First-principles data

monoclinic Ti2CuPdAl2 [No. 12] by GGA-PBEsol => longitudinal sound velocity vl (polycrystalline) 6.437 km/s, polycrystalline transverse sound velocity 3.652 km/s, Debye characteristic temperature from elastic data 492.4 K
cubic magnesium fluorotitanate (MgTiF6) [No. 225] by PET-MAD-S 1.6 (machine-learned potential) => longitudinal sound velocity vl (polycrystalline) 7.160 km/s, polycrystalline transverse sound velocity 4.008 km/s, Debye characteristic temperature from elastic data 548.3 K
monoclinic ordered Ga0.5Al0.5BAsP [No. 6] by PET-OMat-S (machine-learned potential) => longitudinal sound velocity vl (polycrystalline) 6.660 km/s, polycrystalline transverse sound velocity 3.933 km/s, Debye characteristic temperature from elastic data 501.2 K
orthorhombic Ru2AuAl3 [No. 65] by GGA-PBEsol => longitudinal sound velocity vl (polycrystalline) 5.963 km/s, polycrystalline transverse sound velocity 3.358 km/s, Debye characteristic temperature from elastic data 463.7 K
cubic ScIrSn [No. 216] by MACE-MPA-0 (machine-learned potential) => longitudinal sound velocity vl (polycrystalline) 3.839 km/s, polycrystalline transverse sound velocity 1.770 km/s, Debye characteristic temperature from elastic data 213.7 K
Pd4ZnCuAl2 [Cmmm] by GGA-PBEsol => longitudinal sound velocity vl (polycrystalline) 5.306 km/s, polycrystalline transverse sound velocity 2.607 km/s, Debye characteristic temperature from elastic data 364.9 K
In2Ga2AlAs2Sb3 [Cm] by MACE-MPA-0+D3(BJ) (machine-learned potential) => longitudinal sound velocity vl (polycrystalline) 3.993 km/s, polycrystalline transverse sound velocity 2.084 km/s, Debye characteristic temperature from elastic data 227.5 K
monoclinic ordered AlP0.8Sb0.2 [No. 8] by GGA-PBEsol => longitudinal sound velocity vl (polycrystalline) 6.808 km/s, polycrystalline transverse sound velocity 3.790 km/s, Debye characteristic temperature from elastic data 448.9 K
triclinic ordered Ba0.5Sr0.5Zn0.5Cd1.5AlSi [No. 1] by GGA-PBEsol => longitudinal sound velocity vl (polycrystalline) 4.530 km/s, polycrystalline transverse sound velocity 2.727 km/s, Debye characteristic temperature from elastic data 319.0 K
monoclinic Cu3Sc2InO6 [No. 12] by GGA-PBEsol (remark: doubtful: it relaxed to a cell whose proportions differ from the given one's by over 8%) => longitudinal sound velocity vl (polycrystalline) 6.109 km/s, polycrystalline transverse sound velocity 2.767 km/s, Debye characteristic temperature from elastic data 395.0 K
monoclinic SrMg2Zr3N6 [No. 12] by GGA-PBEsol => longitudinal sound velocity vl (polycrystalline) 7.705 km/s, polycrystalline transverse sound velocity 4.543 km/s, Debye characteristic temperature from elastic data 645.1 K
orthorhombic LaInGaSn [No. 47] by GGA-PBEsol => longitudinal sound velocity vl (polycrystalline) 3.829 km/s, polycrystalline transverse sound velocity 2.154 km/s, Debye characteristic temperature from elastic data 245.4 K